Calculated properties

formula, symmetry, system, experiment, functional, remark, result
sulvanite Cu3NbTe4, -, -, -, PET-MAD-S 1.6 (machine-learned potential), -, energy of formation -0.37 eV/atom
scandium lead tin oxide (Sc2PbSnO6), R3, -, -, GGA-PBEsol, -, elastic constant C13 94.00 GPa; elastic constant C33 195.8 GPa; elastic constant C44 55.30 GPa; Poisson's ratio (Hill average) 0.322; longitudinal speed of sound in a polycrystal 5.855 km/s; transverse speed of sound in a polycrystal 3.003 km/s
AgCrO2 (silver chromite), Cmcm, -, -, HSE, -, net moment 0.00 μB/atom
ordered Al0.25In0.75P0.5As0.25Sb0.25, P1, -, -, GGA-PBEsol, -, volume 26.7 Å³/atom
strontium ruthenium indium oxide (Sr2RuInO6), Fm-3m, same cell size and shape as Sr2RuAlO6, -, WC, -, largest spin moment on one atom 1.367 μB
ZrSSe, P2_1/m, +0.75% equibiaxial strain in (100), -, optPBE-vdW, -, "energy relative to the unstrained cell 1.079 meV/atom; mean in-plane stress, positive in tension 0.974 GPa"
Be2Zn3Se4Te, Imm2, -, -, GGA-PBEsol, doubtful, hole mass (harmonic mean over directions) 0.310 m_e
strontium silver gallium sulfide (SrAg2GaS4), I-42m, -, -, r²SCAN, -, energy of formation -0.97 eV/atom
CsRbKP, F-43m, -, -, GGA-PBEsol, -, bulk modulus 16 GPa
calcium zinc silicide (CaZn2Si2), I4/mmm, -, -, v2-sregTM, -, calculated band gap 0.00 eV
HfPbGe2O8, P2/m, -, -, GGA-PBEsol, -, mean electron mass 0.20 m_e
NiCu4, I4/m, "+2.4% biaxial strain in the (001) plane, other dimensions held", "unstrained Cu0.8Ni0.2 (alloy): band gap 0 eV (metallic, no gap)", HSE03, -, calculated band gap 0.00 eV
ordered RuGe0.25Si0.75, R3, at 4 gigapascals, -, r²SCAN, without LO-TO splitting, top optical phonon 445 cm-1
Fe-Pt-Ni compound FePt2Ni, P4/mmm, -1.5% strain applied along the [001] axis, -, PBEsol+DMFT, -, largest lasting moment of a d shell in the paramagnet 2.809 μB; largest instantaneous moment of a d shell 2.974 μB
Ir4P4Te3S, R3, -, -, r²SCAN, -, calculated smallest direct gap 1.637 eV
ordered Ga0.5Al0.5As0.5Sb0.5, R3m, -1% equibiaxial strain in (0001), -, LAK, -, volume 26.9 Å³/atom